## Te4AsP3S2 (space group Cm)
HSE06+D3(BJ) results
remark: doubtful
energy of mixing from Te2As2S and Te2P2S in the R-3m structure: -7.530 meV/atom